Simulation summary

* single Nb adatom on monolayer WSe2: transition-state theory on PBEsol with r2SCAN+rVV10's prefactor (remark: the same calculation in r2SCAN+rVV10 missed its lab check on barriers; a closer site of lower spin may have been missed; the adatom is metastable, as it's lower once it enters or rearranges the surface) Γ_hop per path in the easiest direction at 25 °C 18 s⁻¹, Γ_hop per path in the easiest direction at 100 °C 4100 s⁻¹, Γ_hop per path in the easiest direction at 250 °C 2e+06 s⁻¹, Γ_hop per path in the easiest direction at 400 °C 6.1e+07 s⁻¹
* HfO2 glass, reaction Hf-O + H2S → Hf-SH + H-O of one molecule with one Hf-O bond, single 2.12 Å bond picked for low TS energy, attacked Hf 7-fold coordinated by O, leaving O 3-fold coordinated by Hf with its other bonds at 103° and 141° to this one: PBE0-D3(BJ) on r2SCAN+rVV10 geometries (remark: barely checked against measurements; a learned potential made the glass; other bonds change too; probably about 0.2 eV too low, to judge by coupled cluster on molecules; the search is unsure in glasses with a metal; the attacked bond doesn't fully break; a higher saddle may lie on the way) transition state energy ETS (referenced to the free gas and pristine glass) 1.03 eV, transition-state energy above the molecule's lowest state beside the bond 0.87 eV
* the gas-phase abstraction IrH(CO)4 + Cl → Ir(CO)4 + HCl: ωB97X-D3(BJ) Hirshfeld charge of Ir in the first product -0.04 e, Cl-H bond length in the second product (bond formed by the reaction) 1.28 angstrom, Mayer bond order between the newly bonded Cl and H atoms in the second product 0.99, Hirshfeld partial charge q(Cl) in the second product -0.13 e
* SiGe etching by aqueous OH⁻ plus N(CH3)4⁺ (cluster Ge(OH)3-SiH3, Ge-Si bond broken), associative mechanism, 3 additional explicit waters, preformed etchant complex at 1 mol/L: ωB97M-V/SMD//B3LYP-D4 (remark: this method missed its lab check) Gibbs free energy of the product complex relative to the separated reactants at 25 °C -33.4 kJ mol⁻¹
* amorphous gallium zinc oxide with an atomic Ga:Zn ratio of 1:1, Ga atom (bonded to 4 O; to 5 O without the defect; 2.63 Å from the defect) at an O vacancy (charge +2; the missing O was bonded to 2 Ga and 1 Zn; nearest metals Zn at 1.6 Å, Ga at 2.2 Å, Ga at 2.6 Å, Zn at 3.2 Å and Ga at 3.3 Å): LAK on r2SCAN geometries (remark: such values missed their lab check; a learned potential made the glass; includes a lasting rearrangement of the glass) ⁷¹Ga quadrupolar coupling constant C_Q 15.2 MHz
* Ga2O3 in the amorphous phase, Ga atom (bonded to 5 O; 3.86 Å from the defect) at an O vacancy with one H 2.4 Å away (charge -1; as H on metal; the missing O was bonded to 4 Ga; the metals nearest to the vacant site are Ga at 1.2 Å, Ga at 1.5 Å, Ga at 3.2 Å, Ga at 3.4 Å and Ga at 3.4 Å): LAK on r2SCAN geometries (remark: such values missed their lab check; a learned potential made the glass; metals trap two of the electrons) ⁷¹Ga quadrupolar coupling constant C_Q 14.5 MHz
* α-cristobalite SiO2(101) with a single-silanol density of 4.9 nm⁻², band of the Si-O stretch of OH bonded to Si (mixed with the bend of OH bonded to Si; motion of the slab's own bonds; 9 modes per cell) at the reacting site before the step O-H* + Hf(OiPr)4 → O-Hf(OiPr)3* + iPrOH, cell area 1.6 nm²: GGA-PBEsol bond length averaged over the stretching bonds 1.641 angstrom
* MgZn3Se4 [P-43m], Ag on Mg's site, an ordered alloy: r2SCAN meta-GGA Bader charge on Ag for defect charge state q = -1 0.29 e
* rutile-phase GeO2 (space group P42/mnm) with 2.08% of the O atoms replaced by Cl (1.5×10²¹ cm⁻³), non-SOC calculation, ordered array of neutral impurities, host at its undoped r2SCAN lattice constants: r2SCAN meta-GGA (remark: not checked against measurements) EF relative to the CB edge (undoped host, equal number of excess electrons, jellium countercharge) 1.288 eV
* an intermediate of the gas-phase oxidative addition CoCl2 + N2H4 → Co(NH2)2Cl2, quartet, with both the old and the new bonds: ωB97X-D3(BJ) ΔS(298 K, 1 bar) relative to separated reactants -137.5 J/(mol K), sum of Hirshfeld atomic charges Σq over the fragment from reactant 1 -0.36 e, α minus β electron population on the first reactant's atoms 2.87
* wurtzite aluminum nitride, magnesium–hydrogen complex (Mg_Al–H_i), charge -1, spin 1/2, about Cs symmetry, nucleus: Al with 4 N at 1.84 to 1.91 Å, 3.9 Å from the atom with the most spin, mean of 2 alike: DD-PBE0 on HSE06 geometries (remark: this charge is never the stable one) quadrupole coupling constant CQ(²⁷Al) -3.81 MHz, net unpaired spin inside the atomic Voronoi polyhedron 0.016 electrons
* niobium disilicide [P6_222]: r2SCAN meta-GGA frozen-ion bulk modulus K (uniform strain) 185 GPa
* 4H-silicon carbide [P6_3mc], beryllium–germanium complex (Be_Si–Ge_Si), 4H polytype, charge -2, on the Si site with 4 C at 1.89 to 1.90 Å, atom: Be with 4 C at 1.87 to 1.92 Å, part of the defect: PBEsol ΔSCF on r2SCAN geometries (remark: such values missed their lab check, which had only other elements) ΔEB(Be 1s) relative to Be_Si (q = -2) -0.07 eV
* reaction Ru(CH2CHCHCH2)(PhEt)* → Ru(cyclo[C(CHCH3)CHCHCHCHCH])(CH2CHCHCH2)* + H* on Ru(0001) precovered with 7.5 CO per nm², 1.59 nm² cell, PhEt: ethylbenzene: r2SCAN+rVV10//rev-vdW-DF2 (remark: the same calculation in rev-vdW-DF2 missed its lab check on clean surfaces' barriers) ETS relative to the gas-phase reactant -1.98 eV, difference in gas-referenced transition-state energy between the covered and clean surfaces (covered − clean) 1.47 eV
* Si3N4 on polar-face GaN, N atom (bonded to 2 Si at 1.68 to 1.72 Å and 1 Ga at 1.91 Å; 2.7 Å from the defect's centre; 1.1 Å into the amorphous Si3N4 from the interface at the Ga face (0001) of GaN) at an N dangling bond (backed by two Si and one Ga) (charge -1; 1.2 Å into the amorphous Si3N4 from the interface at the Ga face (0001) of GaN) in a stack: HSE06 ΔSCF (remark: atoms' shifts narrowly missed their lab check; one small model of the interface) ΔEB(N 1s) relative to the same atom in the defect-free system -0.76 eV
* monoclinic zirconium oxide [P2_1/c], cadmium at the zirconium position (Cd_Zr), total spin moment of 2 μB in the +2 charge state and 1 μB in the +1 charge state: DD-r2SCAN (remark: the same atoms are lower as another defect; from an extrapolated curve; such values missed their lab check) energy released on relaxing charge state +2 from the equilibrium geometry of charge state +1 to its own 1.12 eV, electron–phonon coupling strength (Huang–Rhys factor) in charge state +2, from the geometry of charge state +1 31
* In2O3 in the amorphous phase, O atom (of a hydroxyl; neighbours In at 2.17 Å (which has 6 O), In at 2.21 Å (5 O), In at 2.38 Å (6 O); H at 0.971 Å; 0.97 Å from the defect) at interstitial H (charge +1; as a hydroxyl; nearest metals In at 2.7 Å, In at 2.7 Å, In at 2.7 Å, In at 3.2 Å and In at 3.8 Å), 1 eV line broadening, absolute energy scale set by the measured peak of ZnO: r2SCAN with half a core hole (remark: such values missed their lab check; a learned potential made the glass; the structure isn't a minimum in HSE06) photon energy at which the O K-edge absorption cross section first reaches 0.25 Mb 533.73 eV, normalized first moment of the O K-edge XAS spectrum over 528–548 eV 540.02 eV, O K-edge NEXAFS peak position (1st of 3) 536.3 eV, position of the 2nd of 3 oxygen K-edge absorption peaks 539.5 eV, O K-edge XANES peak position (peak 3 of 3) 544.5 eV
* Me-amd adsorbed on Co/Si-terminated CoSi2(110), Me-amd: N,N'-dimethylacetamidinate: rev-vdW-DF2 Bader charge on the adsorbate (net) -0.64 e, adsorption-induced work function change at a coverage of one adsorbate per 1.21 nm² -1.17 eV, highest harmonic vibrational frequency of the adsorbate 3069 cm⁻¹
* pristine copper (111) substrate, N atom (bonded to 2 C and P; one of 3 alike) of intact adsorbed P(NMe2)3, surface coverage 1.14 nm⁻²: RPBE ΔSCF on r2SCAN+rVV10 geometries (remark: not checked against measurements; the hole is probably overscreened in this small cell) core-level N 1s binding-energy shift (relative to N bonded to 2 C and P in gaseous P(NMe2)3, after adding the adsorbate-free surface's work function) 0.14 eV
* the reaction OH* → H* + O* on Al-terminated NiAl(100): r2SCAN+rVV10//rev-vdW-DF2 (remark: not checked against measurements) reaction energy relative to isolated adsorbed species, without coadsorbate interactions -0.39 eV
* single silicon vacancy near the boundary between SiO2 and (001) Si0.75Ge0.25 epitaxially strained to Si, 0.9 Å deep in Si0.75Ge0.25 from interface 1, site coordinated by 2 O and 2 Si: HSE06 hybrid DFT (remark: one site in one model; one charge is only metastable; the defect moves or rebonds away from this site; includes a wider rearrangement of the stack; its rebonding leaves an atom further out short of a bond; this method missed its lab check; includes rebonding) defect level above the Si0.75Ge0.25 VBM for a change of charge from -2 to -1 with atoms frozen in the initial-state geometry 0.35 eV, ionic relaxation energy in charge state -1 after a vertical transition from charge state -2 0.71 eV, mass-weighted atomic displacement on charge capture or emission, ΔQ (-1/-2) 29.1 amu^½ Å
* bare RuAl(110), ordered monolayer of the thiol C4H10S (R-SH → RS* + ½ H2, R = butyl), 5.32 molecules per nm², 2 per cell: rev-vdW-DF2 (remark: this kind of calculation missed its lab check; r2SCAN+rVV10's magnetism here may be an artefact; such tilts were far too large) average tail tilt angle from the surface normal 25 °
* Ge dangling bond (backed by two Ge and one Si) with added NH2 near the interface of SiO2 on relaxed Si0.25Ge0.75(001), 0.5 Å deep in Si0.25Ge0.75, measured from interface 2: r2SCAN meta-GGA (remark: one site in one model; shallow levels aren't counted; a lower structure may be missing) q (E_VBM ≤ EF ≤ E_CBM, Si0.25Ge0.75) 0.00 e
* pristine tungsten (110) substrate, surface W atom (bonded to 10 W, and to B of the adsorbate; level with the adsorbate-free surface's top heavy atom) beside the adsorbed product of the step B2H6 → H* + B2H5* (B2H6 dissociates at its B-H bond), surface coverage 0.88 nm⁻²: r2SCAN ΔSCF on r2SCAN+rVV10 geometries (remark: its lab check passed, but had no case like this; the product may have lower forms) W 4f7/2 core-level binding energy (CLBE, Fermi-level reference, aligned to one measured peak) 31.14 eV, W 4f7/2 core-level shift with respect to the substrate line -0.25 eV, W 4f7/2 BE shift from the substrate line (initial-state part only) -0.11 eV, final-state (screening) contribution to the W 4f7/2 binding energy shift from the substrate line -0.14 eV